{"compound": "wurtzite GaN with Lu on 8.33% of the cation sites", "system": "(0001) film at +3% biaxial strain, one quasi-random Ga44Lu4N48 cell, uniform polarization reversal through the layered hexagonal structure", "method": "r2SCAN+rVV10", "remark": "not checked against measurements", "ferroelectric switching barrier [meV per formula unit]": 373.6, "E_reversed − E_initial (dopants fixed in place) [meV per formula unit]": 0.1, "ferroelectric polarization Ps along c, half of the total reversal 2P_s [μC/cm²]": 116.8}
{"compound": "amorphous In-Ga-Zn-O (In:Ga:Zn = 1:3:6)", "system": "In atom (bonded to 5 O; 3.29 Å from the defect) at interstitial H (charge -1; as H on metal; nearest metals Ga at 1.6 Å, Ga at 2.3 Å, Zn at 2.6 Å, Zn at 3.1 Å and Zn at 3.3 Å)", "method": "DFT (r2SCAN)", "remark": "not checked against measurements; a learned potential made the glass; usually not the lowest form at this charge; without the cell's charged background, about 0.2 eV higher per unit of positive charge; with the core hole its sign may differ", "initial-state chemical shift of the In 1s binding energy from its mean in the defect-free film [eV]": 0.25, "In 1s binding energy shift without final-state effects, relative to the same atom in the absence of the defect [eV]": 0.03}
{"compound": "gas-phase dissociative electron attachment e⁻ + Ge(CH2tBu)Cl3 → Ge(CH2tBu)Cl2⁻ + Cl", "method": "B2GP-PLYP-D3(BJ)//ωB97X-D3(BJ)", "remark": "not checked against measurements", "thermodynamic energy threshold E_thr at 0 K [eV]": 1.13}
{"compound": "interstitial H in amorphous In-Ga-Zn oxide (In:Ga:Zn = 2:1:1)", "system": "mean over sites, Fermi level at the conduction band minimum, against ½H2", "method": "HSE06 (relaxed in HSE06)", "remark": "a learned potential made the glass; not checked against measurements; some of its traps are shallow in r2SCAN, and may ionise in a larger cell", "energy of formation for charge state -1 [eV]": 0.72}
{"compound": "α-cristobalite SiO₂(101) with a single-silanol density of 4.9 nm⁻²", "system": "gain peak (mostly the bend of OH bonded to Hf and Si) in the infrared difference spectrum (after less before, reacting groups only, field normal to the surface, 20 cm-1 line width) of the step O-HfCl3* + H2S → O-HfCl2(SH)* + HCl (earlier: HfCl4 binds at O-H and loses Cl as HCl), slab model with a cell area of 1.6 nm²", "method": "r2SCAN+rVV10", "remark": "such values missed their lab check in r2SCAN+rVV10; the product may have lower forms", "harmonic vibrational frequency [cm^-1]": 1101}
{"compound": "gas-phase abstraction Cu(iPr-amd) + Cl → Cu(CH3CH(CH3)NC(CH3)NC(CH3)CH3) + HCl", "system": "iPr-amd: N,N'-diisopropylacetamidinate", "method": "ωB97X-D3(BJ)", "length of the first reactant's carbon–hydrogen bond undergoing reaction [angstrom]": 1.11, "C-H Mayer BO (reacting bond, reactant 1)": 0.90, "q(Cu) (Hirshfeld, reactant 1) [e]": 0.36, "Hirshfeld charge of the reaction-site C atom in the first reactant [e]": -0.01}
{"compound": "amorphous Ga₂O₃ (a-Ga₂O₃)", "system": "Ga atom (neighbours O at 1.82, 1.87, 1.87 and 1.89 Å; nearest metal Ga at 2.82 Å; 2.04 Å from the defect) at an O vacancy (charge +1; the missing O was bonded to 3 Ga; nearest metals Ga at 1.9 Å, Ga at 2.0 Å, Ga at 2.2 Å, Ga at 3.1 Å and Ga at 3.3 Å)", "method": "HSE06 on r2SCAN geometries", "remark": "a learned potential made the glass; this form is never the stable one in HSE06", "integrated s spin density within the atom's PAW sphere [electrons]": 0.007, "on-site p spin magnetisation within the PAW radius [electrons]": 0.007, "d-projected spin population within the atomic PAW sphere [electrons]": 0.006}
{"compound": "scission of SiF₄* into SiF₃* and F* on the (011) face of IrSi terminated by Si (axes b < a < c)", "method": "optB88-vdW//rev-vdW-DF2", "remark": "not checked against measurements", "energy change of the surface reaction, each species adsorbed on its own [eV]": -1.25}